First-principles data

| compound | method | remark | migration barrier of the Pt interstitial or interstitialcy (along [11-4]) [eV] |
|---|---|---|---|
| Pt diffusion in the Σ9 symmetric tilt grain boundary of fcc Cu with (221) boundary plane and [11̄0] tilt axis | DFT (PBEsol) | the same calculation in r2SCAN missed its lab check; may depend on the cell's width | 0.98 |